Calculated properties

freestanding (100)-oriented tetragonal Hf0.5Zr0.5O2 (P42/nmc) thin film with a thickness of 8 cation layers, Miller indices for a 3.6 × 3.6 × 5.2 Å cell, alternating Hf and Zr planes, 1 × (3 O → 2 N) per face per 37 Å² cell by r2SCAN+rVV10 (remark: not checked against measurements; it may have no barrier to the lower form; only metastable) → spacing between cation layers 7 and 8 (counted from the face with the higher vacuum level) 1.389 Å